Calculated properties

In3Al2GaSe6, sheet / HSE06@PBE (remark: doubtful) / E_vac − E_CBM 3.6 eV